DFT results

At the DFT (PBEsol) level, GaAlBAs3 (No. 156) (remark: doubtful: the gap is so narrow that the bands may be inverted) shows an electron effective mass of 0.09 m_0. At the DFT-LDA level, BaSr3N2Br2 (No. 6) (remark: doubtful) shows an electron effective mass of 0.57 m_0.